Compound & Space group & System & Method & Remark & Isotropic ⁸⁹Y hyperfine coupling a [MHz] & Axial ⁸⁹Y hyperfine coupling b (A∥ = a + 2b) [MHz] \\
\hline
cubic Y2O3 & Ia-3 & Ge on Y's site next to N on O's site, charge +1, spin 1/2, on the Y site with 6 O at a mean 2.28 Å, about C1 symmetry, nucleus: Y with 5 O at 2.18 to 2.34 Å and 1 N at 2.61 Å, 2.61 Å from the atom with the most spin & HSE & the isotropic part lacks core polarization & -3.33 & -2.50 \\